Simulation summary

formula	symmetry	case	theory	remark	result
Mo(110), with half a layer of O in threefold hollows (2×1)	-	surface Mo atom (bonded to 10 Mo, and to Cl of the adsorbate; 1.2 Å below the adsorbate-free surface's top heavy atom) beside reacted BCl3 (split into BCl2 (on Mo and O) and Cl (on Mo)), coverage 0.89 per nm²	r2SCAN on r2SCAN+rVV10 geometries	other products may be lower	Bader charge of Mo (ground state) 0.15 e; Bader charge of Mo (with the core hole, counting its charge) -0.28 e
bare, unpassivated (-111) surface of the monoclinic polymorph of ZrO₂	-	Mo atom (in ClMoO2; bonded to 2 O and Cl, and to 2 O of the surface) of the adsorbed product of the step MoO2Cl2 → MoO2Cl* + Cl*, coverage 0.75 per nm²	r2SCAN on r2SCAN+rVV10 geometries	the product may have lower forms; less sure, as electrons probably drifted into a level that the hole pulls down	Bader charge of Mo (with the core hole, counting its charge) 2.26 e; adsorbate's gain of Bader electrons with the core hole (which overstates the charge transfer) 0.62
silanol-terminated SiO₂ (α-cristobalite, (101) face) with 4.9 single ≡Si–OH sites per nm²	-	Mo atom (in Cl2HMoOS; bonded to O, 2 Cl and S, and to O of the surface) of the adsorbed product of the step O-MoOCl3* + H2S → O-MoOCl2(SH)* + HCl (earlier: MoOCl4 binds at O-H and loses Cl as HCl), coverage 0.61 per nm²	r2SCAN on r2SCAN+rVV10 geometries	the product may have lower forms	Bader charge of Mo (ground state) 2.42 e
Mo adatom on substrate-free graphene with a nanopore of four missing atoms (one C and its three nearest neighbours)	-	where it lands	r2SCAN+rVV10	-	Bader charge of Mo 1.35 e; shortest Mo-C distance 2.10 Å
single Mo impurity in carbon-doped silicon oxide (SiCOH) with 25% CH₂ bridging	-	charge +2, mean over cells' lowest sites	r²SCAN	the glass is a bond-switching model	Bader charge of Mo 1.47 e; net spin moment 4 μB
2H-WSe2	P63/mmc	Mo on W's site next to a vacancy of Se, 2H polytype, at the measured lattice, charge 0, atom: Mo with 5 Se at 2.49 to 2.53 Å and 2 W at 3.09 Å, part of the defect	r²SCAN	-	Bader charge of Mo (ground state) 0.88 e
pristine RuAl (110) facet	-	Mo atom (bonded to 5 Cl, and to Al of the surface) of intact adsorbed MoCl5, coverage 1.00 per nm²	r2SCAN on r2SCAN+rVV10 geometries	at best metastable, as a reacted form is lower; may include a change of magnetic state	Bader charge of Mo (with the core hole, counting its charge) 0.99 e; local spin moment of Mo (with the core hole) -1.72 μB; adsorbate's gain of Bader electrons with the core hole (which overstates the charge transfer) 1.10
interstitial Mo in amorphous Si₂N₂O	-	charge +1, mean over cells	r²SCAN	a learned potential made the glass; an electronic state is unsure	Bader charge of Mo (at the transition state of migration) 0.90 e; net spin moment (at the transition state of migration) 3 μB; distance from Mo to its nearest atom (at the transition state of migration) 2.14 Å; strain energy of the glass (at the transition state of migration) 1.99 eV
bare Si(100), with buckled dimers (p(2×2))	-	Mo atom (bonded to 6 C) of intact adsorbed Mo(CO)6, coverage 0.85 per nm²	r2SCAN on r2SCAN+rVV10 geometries	at best metastable, as a reacted form is lower	Bader charge of Mo (ground state) 1.44 e; Bader charge of Mo (with the core hole, counting its charge) 1.12 e; adsorbate's gain of Bader electrons with the core hole (which overstates the charge transfer) 0.28
Ti₂AlN	P6₃/mmc, #194	Mo diffusion by exchange with a vacancy, on Al's site, paired with a vacancy of Al	r²SCAN	-	Bader charge of Mo (in the lowest state) -1.64 e; magnetic moment of Mo (in the lowest state) 0.02 μB; relaxation volume (in the lowest state) -0.3 Å³; shortest Mo-Ti distance (in the lowest state) 2.80 Å; shortest Mo-Al distance (in the lowest state) 2.92 Å
CuAl₂ (copper dialuminide)	I4/mcm, #140	Mo diffusion by exchange with a vacancy, on Al's site, paired with a vacancy of Al	r²SCAN	-	Bader charge of Mo (at the transition state) -0.40 e; magnetic moment of Mo (at the transition state) 0.0 μB; relaxation volume (at the transition state) -7.7 Å³; shortest Mo-Cu distance (at the transition state) 2.50 Å; shortest Mo-Al distance (at the transition state) 2.73 Å
adsorbate-free CoSi₂(111) cut to expose an intact Si-Co-Si sandwich layer	-	Mo atom (in Cl3Mo; bonded to 3 Cl, and to 4 Si and 3 Co of the surface) of reacted MoCl5 (split into Cl3Mo (on Co and Si), Cl (on Co and Si) and Cl (on Si)), coverage 0.91 per nm²	r2SCAN on r2SCAN+rVV10 geometries	other products may be lower	Bader charge of Mo (ground state) 0.61 e; Bader charge of Mo (with the core hole, counting its charge) 0.06 e; adsorbate's gain of Bader electrons with the core hole (which overstates the charge transfer) 1.48
single Mo atom on S-deficient freestanding monolayer 1H-WS₂, one S atom removed from the top surface	-	where it lands from above	r2SCAN+rVV10	-	Bader charge of Mo 0.54 e; Hirshfeld moment of Mo 1.94 μB; net spin moment 2 μB; shortest Mo-W distance 2.63 Å
Mo single atom + V_S(top) in free-standing 1T-SnS₂ monolayer	-	where it lands from below	r2SCAN+rVV10	-	Bader charge of Mo 1.12 e; Hirshfeld moment of Mo 1.58 μB; net spin moment 2 μB; shortest Mo-S distance 2.28 Å; shortest Mo-Sn distance 2.68 Å
WSi₂ (tungsten disilicide)	I4/mmm, #139	Mo_{Si}	r²SCAN	-	Bader charge of Mo 0.44 e; magnetic moment of Mo 0.82 μB; relaxation volume 7.4 Å³; shortest Mo-W distance 2.58 Å; shortest Mo-Si distance 2.64 Å
2H-molybdenum disulfide	P6₃/mmc, #194	Hᵢ, 2H polytype, at the measured lattice, charge -1, atom: Mo with 6 S at 2.36 to 2.74 Å, 4.2 Å from the defect	r²SCAN	-	Bader charge of Mo (ground state) 1.16 e; change in the Bader charge of Mo (from the perfect crystal) -0.08 e
NH₂- and NH-covered beta-phase Si₃N₄(0001) (6.0 and 6.0 per nm², respectively)	-	Mo atom (in F4H2MoN; bonded to 4 F and N, and to N of the surface) of the adsorbed product of the step N-MoF5* + NH3 → N-MoF4(NH2)* + HF (earlier: MoF6 binds at N-H and loses F as HF), coverage 0.67 per nm²	r2SCAN on r2SCAN+rVV10 geometries	the product may have lower forms	Bader charge of Mo (ground state) 2.80 e
interstitial Mo in amorphous W₅₀Si₂₀N₃₀	-	relaxed from the largest voids, mean over sites	r²SCAN	a learned potential made the glass	Bader charge of Mo (at the easiest hop's saddle) 0.63 e; Bader volume of Mo (at the easiest hop's saddle) 14.5 Å³; magnetic moment of Mo (at the easiest hop's saddle) 0.0 μB; distance from Mo to its nearest atom (at the easiest hop's saddle) 2.08 Å
molybdenum in place of an ruthenium atom in amorphous Ru₅₀Ta₅₀	-	mean over sites	r²SCAN	a learned potential made the glass	Bader charge of Mo 0.08 e; Bader volume of Mo 15.4 Å³; magnetic moment of Mo 0.0 μB; distance from Mo to its nearest atom 2.50 Å
an extra Mo atom in amorphous Ru70Ta30	-	relaxed from the largest voids, mean over sites	r²SCAN	a learned potential made the glass	Bader charge of Mo (at rest) 0.45 e; Bader volume of Mo (at rest) 14.0 Å³; magnetic moment of Mo (at rest) 0.0 μB; distance from Mo to its nearest atom (at rest) 2.44 Å
Al	Fm-3m	Mo on Al's site at the coherent twin boundary on (111)	r2SCAN (VASP)	-	Bader charge of Mo (on the site nearest the fault plane) -2.1 e; shortest Mo-Al distance (on the site nearest the fault plane) 2.770 Å; displacement of Mo off its site (on the site nearest the fault plane) 0.00 Å; Bader charge of Mo (far from the fault) -2.1 e; shortest Mo-Al distance (far from the fault) 2.768 Å; displacement of Mo off its site (far from the fault) 0.00 Å
clean (110) face of SnO₂ in the rutile structure	-	Mo atom (in ClMoO2; bonded to 2 O and Cl, and to 3 O of the surface) of the adsorbed product of the step MoO2Cl2 → MoO2Cl* + Cl*, coverage 0.78 per nm²	r2SCAN on r2SCAN+rVV10 geometries	the product may have lower forms	Bader charge of Mo (ground state) 2.65 e
Ti₂CN	I4₁/amd, #141	Moᵢ, an ordered alloy	r²SCAN	-	Bader charge of Mo 0.91 e; magnetic moment of Mo 0.0 μB; relaxation volume 25.1 Å³; shortest Mo-N distance 1.91 Å; shortest Mo-C distance 1.92 Å; shortest Mo-Ti distance 2.06 Å